Simulation summary

| formula | space group | system | method | work function [eV] | experiment |
|---|---|---|---|---|---|
| CaCu2P2 | P4/nmm | (100) surface, 6.0 Å film | PBEsol | 4.34 | - |
| Ag4Zn5 | I4/mmm | (100) surface, 12.4 Å film | LDA | 3.96 | - |
| C2HfTa (100) surface | P4/nmm | 9.6 Å film | r²SCAN | 3.64 | - |
| CaIrIn4 | Pmma | (001) surface, 7.4 Å film | r²SCAN | 3.51 | - |
| La2PdRh2 (100) surface | P4/mbm | 7.4 Å film | r2SCAN+SOC | 2.69 | - |
| tetratantalum hafnium pentacarbide (001) surface | I4/mmm | 11.2 Å film | r²SCAN | 3.53 | - |
| NiGeP3 | Cc | (010) surface, 21.1 Å film | HISS | 4.72 | - |
| VPd5 | Cmmm | (100) surface, 3.8 Å film | LDA | 4.95 | - |
| CuSn4Ti (101) surface | P4/mcc | 8.4 Å film | optPBE-vdW | 4.30 | - |
| Sr2PdAg | - | (110) film, about 13 Å thick, with Au for the outermost Ag | HSE06 | 2.51 | - |
| Mg3Sr4Zn2 (110) surface | C2/m | 8.5 Å film | r²SCAN | 2.58 | - |
| Ag7Cu3 (110) surface | P4mm | 6.0 Å film | optPBE-vdW | 4.63 | - |
| GeIrTi (001) surface | Pnma | 14.7 Å film | PBEsol | 4.22 | - |
| Au2Pd8Te (110) surface | C2/m | 7.8 Å film | r²SCAN | 4.83 | - |
| C3Nb2Zr2 (11-20) surface | R-3m | 8.0 Å film | v2-sregTM | 3.35 | - |
| Al3Zr5 (101) surface | I4/mcm | 4.8 Å film | r²SCAN | 3.70 | Al3Zr5 (phase not stated): work function 3 eV (1550 K, approximate) |